First-principles data

Mg7Au [Fm-3m, cubic], neutral Au antisite on the Mg site (next to 2 Au and 10 Mg), 64-atom cell, Au-rich growth conditions
functional: r2SCAN
formation energy: -1.25 eV